With hybrid DFT (HSE06), we obtain for CrCuO₂ [R-3m, rhombohedral] (temperature: 300, grain: 20) a share of the heat-carrying phonons' scattering that is by four-phonon collisions at 300 K by the Boltzmann equation in HSE06 of 9.6 % and a free path beyond which half of the heat is carried at 300 K by the Boltzmann equation in HSE06 of 229.4 nm.

With DFT (PBEsol), we obtain for NiSi₂YZn [I-4m2, tetragonal] a bulk modulus of 129 GPa.

Calculations on Al₁₃N₁₄Sc [P3, trigonal] with DFT (r2SCAN) yield a magnetic moment of 0.00 μB per atom.

Calculations on Ag₇HgO₂₄Ta₇Zr [R3, rhombohedral] with DFT (r2SCAN) yield an electronic permittivity by r2SCAN of 5.77.

With r2SCAN+U, we obtain for AlCrO₃ [R3c, rhombohedral] (remark: the crystal is unstable) an energy given off in reacting with ice of 0.48 eV per molecule.

Calculations on Al2Si5As2 [P3m1] with DFT (r2SCAN) yield a density of 2.98 g/cm³ and an energy above competing phases of 42 meV/atom.

With DFT (r2SCAN), we obtain for HgSSeZn [I2₁2₁2₁, orthorhombic] a shear modulus of 22 GPa and a Young's modulus of 59 GPa.

Calculations on S₂Sc₂Se₂Te₃Y₂ [P2/m, monoclinic] with AMSET without the carriers' screening of phonons (r2SCAN's bands fitted to HSE06's, with spin-orbit coupling) yield a mobility of holes at 600 K by AMSET of 6 cm²/(V s), a peak power factor with holes at 600 K by AMSET of 5.7 μW/(cm K²), a Seebeck coefficient with 10¹⁹ holes per cm³ at 600 K by AMSET of 338 μV/K, a peak figure of merit with holes at 600 K for an assumed lattice of 0.21, a mobility of holes at 600 K by AMSET along the second-best axis of 4 cm²/(V s) and a rate at which polar phonons scatter holes in the pure crystal at 600 K of 246.2 per ps.

With DFT (r2SCAN), we obtain for Os₂Pa [Cmc2₁, orthorhombic] a spin polarisation of the current, negative for the minority spin of 0.00 %, a lowest plasma frequency of any direction of 2.17 eV, a highest plasma frequency of any direction of 3.26 eV, a resistivity times mean free path of 20.5 10⁻¹⁶ Ω m², a resistivity times mean free path, along the best axis of 17.3 10⁻¹⁶ Ω m² and a resistivity times mean free path, along the worst axis of 28.0 10⁻¹⁶ Ω m².

With r2SCAN+rVV10 with independent particles and HSE06's gap, we obtain for Li2CaSi4S4 [P-3m1] a spread of the onset of absorption between polarisations of 1.55 eV, an electronic permittivity by independent particles of 6.52, a limiting solar efficiency of a film 500 nm thick of 28.1 % and an absorption coefficient at 589 nm of 4.18 per μm.

Calculations on Al₂CS [I-42d, tetragonal] (wavelength: 355, thickness: 2000, diameter: 80, bias: 5, gap: HSE06, bands: semilocal) with a photodiode's simulation (drift-diffusion, with HSE06's gap and AMSET on r2SCAN's bands) yield a photodiode bandwidth of 5.65 GHz, a quantum efficiency at 355 nm of 2 %, a bandwidth-efficiency product of 0.11 GHz and a saturation current density of 653.4 A/cm².

With DFT (PBEsol), we obtain for C₃Mo₄N₃Ta₂ [Imm2, orthorhombic] a resistivity at 300 K of a square wire 8 nm wide, with spin-orbit coupling of 17.6 μΩ cm.

Calculations on CdIInSe [R3m, rhombohedral] with hybrid DFT (HSE06) yield a calculated band gap of 1.56 eV.

Calculations on Ag₂S₃Si [Cmc2₁, orthorhombic] with DFT (r2SCAN) yield a calculated band gap of 1.70 eV.

With hybrid DFT (HSE06), we obtain for Sr2Pb [P-62m] a calculated band gap of 0.00 eV.

Calculations on Lu2Sn2O7 [Fd-3m] (carriers: holes) with HSE06 with spin-orbit coupling where it matters, averaged at 300 K yield a mean hole mass in HSE06 of 2.10 mₑ.

Calculations on Ti3S4 [P63/m] (spin-orbit: if heavy) with DFT (r2SCAN) yield a logarithmic mean energy of the phonons that couple in r2SCAN, with any correction for spin-orbit coupling of 25.6 meV and a product of λ and the phonons' mean square energy in r2SCAN, with any correction for spin-orbit coupling of 188 meV².

With Boltzmann equation in r2SCAN, we obtain for O₈Pd₃Ti [Pm, monoclinic] (temperature: 300) a mean lattice thermal conductivity at 300 K by the Boltzmann equation in r2SCAN of 14.41 W/(m K), a lattice thermal conductivity in r2SCAN at 300 K in the worst direction of 2.33 W/(m K), a ratio of the lattice thermal conductivity in r2SCAN at 300 K in the best direction to that in the worst of 13.1, a mean width of the phonons, as a share of their frequency, in r2SCAN at 300 K of 2.5 % and a share of the lattice thermal conductivity that is tunnelling between modes at 300 K by the Boltzmann equation in r2SCAN of 4.68 %.

With Boltzmann equation in r2SCAN, we obtain for BCoO₃ [P-31c, trigonal] a share of the lattice thermal conductivity that is tunnelling between modes at 300 K by the Boltzmann equation in r2SCAN of 0.98 %, a ratio of the best direction's lattice thermal conductivity to the worst's at 300 K by the Boltzmann equation in r2SCAN of 1.16, a lattice thermal conductivity in r2SCAN at 300 K in the worst direction of 46.7 W/(m K), a mean width of the phonons, as a share of their frequency, at 300 K by the Boltzmann equation in r2SCAN of 0.49 % and a mean lattice thermal conductivity at 300 K by the Boltzmann equation in r2SCAN of 51.85 W/(m K).

Calculations on PbSe₃(001) [P2₁/m, monoclinic] with r2SCAN+rVV10 yield a surface energy of 0.21 J/m².

Calculations on GaIn₆O₁₂Sn [R-3, rhombohedral] with phonons alone in r2SCAN, at 300 K yield a mean free path of electrons at 300 K in r2SCAN of 39.6 nm.

With G0W0@r2SCAN, we obtain for LiSn₄ [P-6m2, hexagonal] a lifetime of electrons at 2 eV by G0W0 of 10.5 fs, an inelastic mean free path of electrons at 2 eV by G0W0 of 14.8 nm, an inelastic mean free path of electrons at 5 eV by G0W0 of 2.7 nm, a lifetime of holes at 2 eV by G0W0 of 6.9 fs and an inelastic mean free path of holes at 2 eV by G0W0 of 6.4 nm.

With a learned potential, harmonic, on a structure that the potential relaxed and DFT didn't, we obtain for CuO₂Sc [R-3m, rhombohedral] a lowest optical phonon at Γ (negative if imaginary) by a learned potential of 140 cm⁻¹, a highest phonon at Γ without the LO shift by a learned potential of 716 cm⁻¹, a lowest phonon among the waves that double the cell (negative if imaginary) by a learned potential of 48 cm⁻¹, a most imaginary phonon (negative, or 0 if there is none) by a learned potential of 0 cm⁻¹, a top of the phonon spectrum by a learned potential of 788 cm⁻¹ and a mean phonon frequency by a learned potential of 349 cm⁻¹.

Calculations on Cu2Ta4O11 [C2/c] (temperature: 300) with r2SCAN+U yield a lattice thermal conductivity along c at 300 K by the Boltzmann equation in r2SCAN+U of 2.64 W/(m K).

Calculations on K₂Mg₃Te₄ [Cm, monoclinic] with r2SCAN+rVV10 yield a static dielectric constant of 9.1.

Calculations on CaPb4Se5 [I4/mmm] (temperature: 600, bands: hse06, carriers: holes, doping: 19) with perturbation theory (r2SCAN) yield an electronic permittivity, as AMSET was given it of 14.1.

Calculations on AlN₃SiZn [P2₁, monoclinic] with hybrid DFT (HSE06) yield a volume of 10.3 Å³ per atom.

Calculations on BiITe [R-3m, rhombohedral] with hybrid DFT (HSE06) yield a calculated least direct gap of 1.56 eV. Experimentally, BiITe (P-3m1) has a band gap of 0.38 eV.

With r2SCAN+rVV10, we obtain for Ag₂Ge₃P₆Sn₂ [I-42m, tetragonal] a magnetic moment of 0.00 μB per atom.

Calculations on BiMn₂Te [P-6m2, hexagonal] with DFT (r2SCAN) yield a formation energy of -0.23 eV per atom.

With r2SCAN+rVV10, we obtain for KO₃Tc [Pm-3m, cubic] a density of 5.28 g/cm³, an energy above competing phases of -34 meV/atom, a cohesive energy of 5.08 eV/atom and a states at Fermi level of 0.28 per eV per atom.

Calculations on Er₄F₂₁INa₃O₃Rb₇ [R3m, rhombohedral] with r2SCAN+rVV10 yield a density of 4.80 g/cm³ and an energy above competing phases of 38 meV/atom.